Calculated properties

With DFT-HSE06, we obtain for the La9Ga4 (110) surface (I4/m) (8.6 Å film) a work function of 2.96 eV.

Calculations on the Y2SiSe (11-20) surface (R-3m) (6.1 Å film) with mBEEF yield a work function of 3.77 eV.

With PBEsol+SOC, we obtain for the Pt4Ni3Sn (100) surface (I4/mmm) (3.9 Å film) a work function of 5.12 eV.

Calculations on the (100) surface of PtAu (Cmmm) (8.3 Å film) with vdW-DF3-opt1 yield a work function of 5.35 eV.